Calculated properties

* RbAu3S2 (P-3m1), temperature: 300: Boltzmann equation in r2SCAN mean relative phonon linewidth at 300 K (BTE, r2SCAN) 9.35 %
* Li5Mn4Ga5CrTe15 (Cm), temperature: 300: Boltzmann equation in r2SCAN mean relative phonon linewidth at 300 K (BTE, r2SCAN) 2.14 %
* Ag2GeHgS4 (No. 121), temperature: 300: Boltzmann equation in r2SCAN mean relative phonon linewidth at 300 K (BTE, r2SCAN) 9.26 %
* SrTeO3 (strontium tellurite) (No. 15), temperature: 300: Boltzmann equation in r2SCAN mean relative phonon linewidth at 300 K (BTE, r2SCAN) 7.86 %, fraction of the phonon thermal conductivity carried by interband tunneling at 300 K (r2SCAN BTE) 68.00 %
* α-copper gallium oxide, temperature: 300: Boltzmann equation in r2SCAN mean relative phonon linewidth at 300 K (BTE, r2SCAN) 1.67 %, fraction of the phonon thermal conductivity carried by interband tunneling at 300 K (r2SCAN BTE) 0.47 %
* B2MgMnO6V (No. 34), temperature: 300: Boltzmann equation in r2SCAN mean relative phonon linewidth at 300 K (BTE, r2SCAN) 1.54 %, fraction of the phonon thermal conductivity carried by interband tunneling at 300 K (r2SCAN BTE) 4.33 %
* Au2SiTe4Zn (No. 82), temperature: 300: Boltzmann equation in r2SCAN mean relative phonon linewidth at 300 K (BTE, r2SCAN) 11.17 %
* Cs2MgSnTe4 (No. 15), temperature: 300: Boltzmann equation in r2SCAN+rVV10 mean relative phonon linewidth at 300 K (BTE, r2SCAN) 8.81 %
* MnF2 (Pa-3), temperature: 300: Boltzmann equation in r2SCAN mean relative phonon linewidth at 300 K (BTE, r2SCAN) 5.05 %, fraction of the phonon thermal conductivity carried by interband tunneling at 300 K (r2SCAN BTE) 18.52 %
* delafossite copper scandium oxide (No. 166), temperature: 300: Boltzmann equation in r2SCAN mean relative phonon linewidth at 300 K (BTE, r2SCAN) 1.51 %, fraction of the phonon thermal conductivity carried by interband tunneling at 300 K (r2SCAN BTE) 0.65 %
* O10Sn3Zn4 (No. 31), temperature: 300: Boltzmann equation in r2SCAN mean relative phonon linewidth at 300 K (BTE, r2SCAN) 0.89 %, fraction of the phonon thermal conductivity carried by interband tunneling at 300 K (r2SCAN BTE) 3.45 %
* B2O6VY (No. 148), temperature: 300: Boltzmann equation in r2SCAN mean relative phonon linewidth at 300 K (BTE, r2SCAN) 1.54 %, fraction of the phonon thermal conductivity carried by interband tunneling at 300 K (r2SCAN BTE) 3.84 %
* calcite-type chromium borate, temperature: 300: Boltzmann equation in r2SCAN mean relative phonon linewidth at 300 K (BTE, r2SCAN) 0.58 %, fraction of the phonon thermal conductivity carried by interband tunneling at 300 K (r2SCAN BTE) 0.79 %
* MnO6TeTl2 (No. 163), temperature: 300: Boltzmann equation in r2SCAN+rVV10 mean relative phonon linewidth at 300 K (BTE, r2SCAN) 1.47 %, fraction of the phonon thermal conductivity carried by interband tunneling at 300 K (r2SCAN BTE) 5.67 %